Calculated properties

| Formula | Symmetry | Theory | Mean atomic volume [Å³/atom] |
|---|---|---|---|
| Sn7STe6 | R-3m | LDA | 29 |
| monoclinic Al7Sn3 | C2/m | HSEsol | 19 |